DFT results

With HSE06, we obtain for a (11-20)-oriented surface of rhombohedral FeLa2O6Sn in R-3 (film thickness 5.8 Å) (remark: not the ground state) a largest atomic spin magnetic moment of 4.019 Bohr magnetons.
With r²SCAN, we obtain for orthorhombic Co5IrV6 in Immm an atomic volume of 12.4 Å^3/atom.
Calculations on rhombohedral LiNa2Rh3S6 in R-3 with r²SCAN yield an E_f of -0.96 eV atom⁻¹.
Calculations on a neutral W antisite on the Ta site (site 2 of 3) in tetragonal Ta5W3 in P4/mmm (32-atom supercell) with PBEsol yield a mean density of states in a window of roughly ±0.4 eV centred on E_F of 0.845 states/eV per atom.
Calculations on a (100)-oriented surface of tetragonal Br2Cl2Cs2Pb in I4/mmm (film thickness 14.0 Å) with PBEsol yield an E_vac − E_VBM of 5.22 eV.
With WC, we obtain for In substituting for Ge (site 1 of 3) in Ti5Pt3Ni2Ge5 in C2 (1 in 10) (remark: doubtful: it includes the strain energy of another functional's geometry) a substitutional energy of 1.55 eV.
Calculations on a (110)-oriented surface of cubic AgBiIn in F-43m (film thickness 4.8 Å) with r²SCAN (remark: doubtful) yield a WF of 4.22 eV.
With M06-SX, we obtain for a neutral Te interstitial in triclinic ordered Cd0.25Hg0.5Zn0.25Te in P1 (32-atom supercell) a calculated largest energy gap near the Fermi level of 0.992 eV and a calculated electronic gap between occupied and empty levels of 0.992 eV.
Calculations on ZrTiTeSe2S in P2/m with r2SCAN+D3(BJ) yield an atomic volume of 24.3 Å^3/atom.
With r2SCAN+SOC, we obtain for a (110)-oriented surface of tetragonal ordered Ta0.2Nb0.8Mo in P4/mmm (film thickness 6.8 Å) a mean density of states in a window of roughly ±0.2 eV centred on E_F of 1.100 states/eV per atom.
Calculations on La substituting for Hf (site 1 of 2) in Hf2GeSiO8 in C2 (1 in 4) with r²SCAN yield an a-axis lattice constant of 6.881 Å, a b lattice parameter of 10.80 Å, a c-axis length of 4.874 Å, an average distance from the impurity site to the 8 nearest atoms of 2.423 Å and a change in cell volume per atom of 6.495 %.
With r2SCAN+rVV10+SOC, we obtain for Hf substituting for Al in B2 NiAl in Pm-3m (6.25% Hf) a mean density of states in a window of roughly ±0.4 eV centred on E_F of 0.425 states/eV per atom.